{"compound": "RbLiTa2O6", "space_group": "Pmm2", "system": "uniaxially strained by +1% along [100]", "method": "optB88-vdW", "remark": "doubtful", "hole mass (harmonic mean over directions) [m_e]": 1.896}